bare Cu(111) versus amorphous SiO2 with 4.1 OH per nm², initial uptake of HfCl4 after the inhibitor trimethoxy(propyl)silane (100 Pa; a layer with a one-molecule gap in each cell wherever it stays), precursor at 10 Pa | transition-state theory on optB88-vdW//r2SCAN+rVV10 (no better than guessing on published processes) (remark: r2SCAN+rVV10 missed its lab check on sticking probabilities; first steps on ideal surfaces, not a film's selectivity; one patch of a glass that a learned potential made; the limits are for a further step that takes 1 s or no time; the slab has a lower form; this approach missed its lab check on selectivity) | lower limit of log10 of the uptake-rate ratio Cu(111)/SiO2 at 150 °C: -8.1 | lower limit of log10 of the uptake-rate ratio Cu(111)/SiO2 at 250 °C: -9.6 | lower limit of log10 of the uptake-rate ratio Cu(111)/SiO2 at 350 °C: -10.6 | upper limit of log10(R_Cu(111)/R_SiO2) for uptake at 150 °C: 0.0 | upper limit of log10(R_Cu(111)/R_SiO2) for uptake at 250 °C: 0.0 | upper limit of log10(R_Cu(111)/R_SiO2) for uptake at 350 °C: 0.0